{"formula": "yttrium magnesium tungsten oxide YMgWO₅", "sg": "Pbam", "xc": "r2SCAN", "mean atomic volume [A^3/atom]": 12.0}
{"formula": "Ge1 O4 Ra2", "sg": "Pnma", "xc": "HSE06", "calculated minimum direct band gap [eV]": 5.31}
{"formula": "F1 K2 Rb1 Se1", "sg": "Pna2₁", "case": "(100) slab", "xc": "r2SCAN", "VBM depth below vacuum [eV]": 2.42}
{"formula": "tantalum iron germanide TaFeGe", "sg": "F4̄3m", "case": "(100) slab", "xc": "r2SCAN", "surface formation energy [J/m²]": 2.22}
{"formula": "Ni2Pt3", "sg": "I4/mmm", "xc": "r2SCAN", "bulk modulus K [GPa]": 240}
{"formula": "Pt-Hf-In compound Pt₂HfIn", "sg": "Fm3̄m", "case": "(110) slab", "xc": "PBEsol", "vacuum work function [eV]": 4.37}
{"formula": "Ag1 Hg1 Mg1 Se4 Tl1", "sg": "I4̄", "xc": "r2SCAN", "net magnetic moment μ [μB/atom]": 0.00}
{"formula": "Ta4Re3Pd", "sg": "P4/mmm", "case": "(201) surface", "xc": "r2SCAN", "vacuum work function [eV]": 4.28}
{"formula": "ordered AlSb₀.₅As₀.₅", "sg": "Pmn2₁", "case": "(010) slab", "xc": "r²SCAN+rVV10", "VBM depth below vacuum [eV]": 5.04}
{"formula": "Li2PtSb", "sg": "F-43m", "xc": "r²SCAN+rVV10", "mean atomic volume [A^3/atom]": 15.5}
{"formula": "CrWSiO8", "sg": "C2221", "xc": "r²SCAN+rVV10", "mean atomic volume [A^3/atom]": 15.4}
{"formula": "Ta-Nb-W-Re compound Ta₄NbWRe₄", "sg": "I4/mmm", "xc": "r2SCAN", "mean atomic volume [A^3/atom]": 16.3}
{"formula": "lutetium selenide Lu₂Se₃", "sg": "P1̄", "xc": "HSE06", "calculated VBM–CBM gap [eV]": 2.39}
{"formula": "AlSbO4", "sg": "P-421m", "xc": "HSE06", "calculated VBM–CBM gap [eV]": 3.62}
{"formula": "Ti6VZn3Ga6Al12", "sg": "R-3", "xc": "r2SCAN", "remark": "the magnetic order is undecided", "net magnetic moment μ [μB/atom]": 0.07}
{"formula": "BeGa2GeN4", "sg": "Pmn21", "xc": "DD-RSH-CAM with spin-orbit coupling", "calculated bandgap difference (lowest direct − fundamental, DD-RSH-CAM) [eV]": 0.00}